Calculated properties

compound & case & theory & remark & result \\
\hline
hydroxylated m-HfO2(-111) with 2.3 terminal OH, 2.3 bridging OH and 2.3 H2O per nm² & surface O atom (bonded to H and Hf, and to Hf of the adsorbate; accepting an H bond from O; 0.3 Å below the adsorbate-free surface's top heavy atom) beside intact adsorbed Hf(NEtMe)4, adsorbed at a surface density of 0.76 × 10¹⁴ per cm² & r²SCAN on r²SCAN+rVV10 geometries & at best metastable, as a reacted form is lower; a bond of the surface opens & Bader charge of O (ground state) -1.33 e; Bader charge of O (with the core hole, counting its charge) -0.85 e \\
pristine AlN(10-10) & C atom (bonded to 3 H and N; one of 6 alike) of adsorbed HfCp(NMe2)3 (with a ligand detached from its metal), adsorbed at a surface density of 0.59 × 10¹⁴ per cm² & r²SCAN ΔSCF on r²SCAN+rVV10 geometries & not checked against measurements; partly dissociated, with a bond stretched by over 18%; at best metastable, as a reacted form is lower & core-level C 1s binding-energy shift (relative to C bonded to 3 H and N in gaseous HfCp(NMe2)3) 0.06 eV; initial-state part of the C 1s shift (relative to C bonded to 3 H and N in gaseous HfCp(NMe2)3) 1.00 eV; final-state (screening) part of the C 1s shift (relative to C bonded to 3 H and N in gaseous HfCp(NMe2)3) -0.94 eV \\
P-site-doped GaP (F-43m) with 7.7×10²⁰ Te atoms per cm³ (3.12% of that sublattice) & neutral dopants in a periodic supercell, undoped r2SCAN lattice parameters, without SOC & r2SCAN & not checked against measurements; the sampled k-points may miss some valleys & Fermi level above the conduction band edge 0.218 eV \\
decomposition of adsorbed CH3C(C)(CH3)NH2 to adsorbed CH3C(C)CH3 and adsorbed NH2 on the W(110) surface & - & optB88-vdW//rev-vdW-DF2 & the same calculation in rev-vdW-DF2 missed its lab check & activation barrier from the adsorbed reactant 0.82 eV \\
wurtzite AlN with Mg on 16.7% of the cation sites and Si on 16.7% of the cation sites & (0001) film at +3% biaxial strain, one quasi-random Al32Mg8Si8N48 cell, lowest unconstrained path found for polarization reversal in 48 formula units & PBEsol & not checked against measurements & switching barrier 70.6 meV per formula unit \\
amorphous In-Ga-Zn oxide (In:Ga:Zn = 2:3:1) & O atom (bonded to 3 In and 1 Zn at 2.06 to 2.33 Å), defect-free, quenched sample 4 & HSE06 on r²SCAN geometries & such values missed their lab check; a learned potential made the glass & quadrupole coupling C_Q of ¹⁷O 2.79 MHz \\
a-InGaZnO (In:Ga:Zn = 10:1:1) & O atom (neighbours Ga at 1.80 Å (which has 4 O), In at 2.07 Å (6 O), In at 2.10 Å (6 O)), melt-quench model no. 6, without defects, 1 eV smearing, energy calibration from the experimental ZnO peak position & r²SCAN with a full core hole & such values missed their lab check; a learned potential made the glass & onset of the O K-edge absorption (where the cross-section reaches 0.25 Mb) 532.48 eV; centroid of the O K-edge absorption (over 528 to 548 eV) 538.43 eV; peak energy of the O K-edge absorption (1st of 4 peaks) 534.4 eV; peak energy of the O K-edge absorption (2nd of 4 peaks) 536.2 eV; peak energy of the O K-edge absorption (3rd of 4 peaks) 540.5 eV; peak energy of the O K-edge absorption (4th of 4 peaks) 545.3 eV \\
amorphous InGaO_x (In/Ga = 3/1) & In atom (bonded to 6 O; 3.72 Å from the defect) at an O vacancy holding one H (charge +1; as H on metal; the missing O was bonded to 3 In and 1 Ga; nearest metals Ga at 2.0 Å, In at 2.1 Å, In at 2.2 Å, In at 2.4 Å and In at 3.6 Å) & r2SCAN & not checked against measurements; a learned potential made the glass; without the cell's charged background, about 0.2 eV higher per unit of positive charge; with the core hole its sign may differ & initial-state In 1s binding-energy shift (relative to its element's mean in the defect-free film) 0.11 eV; initial-state In 1s binding-energy shift (relative to the same atom without the defect) 0.08 eV \\